- Ag3In (C2/m): HSE06 hybrid DFT near-Fermi-level density of states (DOS, window half-width ≈ 0.4 eV) 0.269 states/eV per atom
- chalcopyrite zinc germanium dinitride, neutral V_N center, 32-atom simulation cell, with respect to the elemental phases: r2SCAN meta-GGA (remark: doubtful: it includes the strain energy of another functional's geometry) E_form 3.19 eV